{"formula": "BaPbZrNbO₆", "sg": "I4/mmm, tetragonal", "xc": "RPBE", "remark": "doubtful: it includes the strain energy of another functional's geometry", "mixing energy relative to BaPbNb₂O₆ and BaPbZr₂O₆ in the P4/mmm structure [meV/atom]": 16.00}